First-principles data

| formula | space group | system | method | result | lab value |
|---|---|---|---|---|---|
| GeNb2O7 | P-1, #2 | - | r2SCAN+rVV10 | ρ 5.97 g cm⁻³; E_compound − E_competing phases 30 meV atom⁻¹; cohesion energy 6.35 eV/atom | - |
| SiTe2 | I-42d, #122 | - | DFT (r2SCAN) | ρ 4.53 g cm⁻³; E_compound − E_competing phases 7 meV atom⁻¹; cohesion energy 3.17 eV/atom | SiTe2 (CdI2 type, P-3m1): density = 4.39 g/cm³ (pycnometry) |
| Ga2SbAs3 | P3m1, #156 | - | r2SCAN+rVV10 | ρ 5.69 g cm⁻³; E_compound − E_competing phases 12 meV atom⁻¹; cohesion energy 3.29 eV/atom; density of states at the Fermi energy 0.07 per eV per atom | - |
| Gd4O5 | I4cm | - | r2SCAN+rVV10 | ρ 7.50 g cm⁻³; E_compound − E_competing phases 29 meV atom⁻¹; cohesion energy 6.95 eV/atom | - |
| KMn4IrAs2 | P4/mmm | - | DFT (r2SCAN) | ρ 5.75 g cm⁻³; E_compound − E_competing phases 121 meV atom⁻¹; cohesion energy 3.76 eV/atom; density of states at the Fermi energy 0.22 per eV per atom | - |
| RhZrSbSe5 | Pm, #6 | - | r2SCAN+rVV10 | ρ 6.41 g cm⁻³; E_compound − E_competing phases 42 meV atom⁻¹; cohesion energy 4.36 eV/atom; density of states at the Fermi energy 0.13 per eV per atom | - |
| strontium titanium carbide SrTiC | C2/m, #12 | - | DFT (r2SCAN) | ρ 2.91 g cm⁻³; E_compound − E_competing phases 243 meV atom⁻¹; cohesion energy 5.11 eV/atom; density of states at the Fermi energy 0.39 per eV per atom | - |
| platinum tin selenide Pt3SnSe6 | P3m1, #156 | no spin | r2SCAN+rVV10 | ρ 9.07 g cm⁻³; cohesion energy 4.22 eV/atom; density of states at the Fermi energy 0.248 per eV per atom | - |
| magnesium niobium oxide MgNbO3 | R3c, #161 | - | DFT (r2SCAN) | ρ 4.95 g cm⁻³; E_compound − E_competing phases 127 meV atom⁻¹; cohesion energy 6.12 eV/atom; density of states at the Fermi energy 0.16 per eV per atom | - |
| Ge3Si | R-3m, #166 | - | DFT (r2SCAN) | ρ 4.72 g cm⁻³; E_compound − E_competing phases 172 meV atom⁻¹; cohesion energy 3.90 eV/atom; density of states at the Fermi energy 0.27 per eV per atom | - |
| intermetallic La3Ru | Pnma, #62 | - | DFT (r2SCAN) | ρ 6.90 g cm⁻³; E_compound − E_competing phases 25 meV atom⁻¹; cohesion energy 4.77 eV/atom; density of states at the Fermi energy 1.04 per eV per atom | - |
| Mn2AlO2F3 | P21, #4 | - | r2SCAN+U | ρ 3.91 g cm⁻³; E_compound − E_competing phases 46 meV atom⁻¹ | - |
| rubidium yttrium niobium oxide Rb3YNb2O8 | P-3m1, #164 | - | DFT (r2SCAN) | ρ 4.17 g cm⁻³; E_compound − E_competing phases -4 meV atom⁻¹; cohesion energy 5.82 eV/atom | - |
| yttrium chromium arsenide YCr2As3 | R-3c, #167 | - | r2SCAN+rVV10 | ρ 5.91 g cm⁻³; E_compound − E_competing phases 183 meV atom⁻¹; cohesion energy 4.20 eV/atom; density of states at the Fermi energy 0.21 per eV per atom | - |
| barium strontium aluminum nitride Ba2SrAlN3 | P21/m, #11 | no spin | DFT (r2SCAN) | ρ 4.96 g cm⁻³; cohesion energy 4.24 eV/atom | - |
| NaAl2Sb2O6F | R32, #155 | - | DFT (r2SCAN) | ρ 3.76 g cm⁻³; E_compound − E_competing phases 153 meV atom⁻¹; cohesion energy 4.92 eV/atom | - |
| YPtGe | Pmmn | - | DFT (r2SCAN) | ρ 10.18 g cm⁻³; E_compound − E_competing phases -87 meV atom⁻¹; cohesion energy 5.80 eV/atom; density of states at the Fermi energy 0.28 per eV per atom | - |
| FeVO(PO4) | C2/c, #15 | - | r2SCAN+U | ρ 4.04 g cm⁻³; E_compound − E_competing phases 5 meV atom⁻¹ | - |
| Cs2ZnPb | Cmcm | - | DFT (r2SCAN) | ρ 4.94 g cm⁻³; E_compound − E_competing phases -11 meV atom⁻¹; cohesion energy 1.64 eV/atom | - |
| FeGaAlRhO6 | P3m1, #156 | - | r2SCAN+U | ρ 5.75 g cm⁻³; E_compound − E_competing phases 57 meV atom⁻¹ | - |
| cobalt zinc antimonide Co2Zn3Sb4 | P63/mmc, #194 | - | r2SCAN+rVV10 | ρ 7.59 g cm⁻³; E_compound − E_competing phases 170 meV atom⁻¹; cohesion energy 2.86 eV/atom; density of states at the Fermi energy 0.45 per eV per atom | - |
| magnesium tantalum oxide MgTa2O5 | Pca21, #29 | - | DFT (r2SCAN) | ρ 8.62 g cm⁻³; E_compound − E_competing phases 15 meV atom⁻¹; cohesion energy 6.94 eV/atom | - |
| delta-TiH2 | Fm-3m, #225 | - | DFT (r2SCAN) | ρ 3.88 g cm⁻³; E_compound − E_competing phases -60 meV atom⁻¹; cohesion energy 3.66 eV/atom; density of states at the Fermi energy 0.50 per eV per atom | density = 3.75 g/cm³ (fcc); TiH2 (phase not stated): cohesive energy = 3.59 eV per atom |
| Y2NbS5 | Pnma | - | r2SCAN+rVV10 | ρ 4.57 g cm⁻³; E_compound − E_competing phases 55 meV atom⁻¹; cohesion energy 5.78 eV/atom; density of states at the Fermi energy 0.18 per eV per atom | - |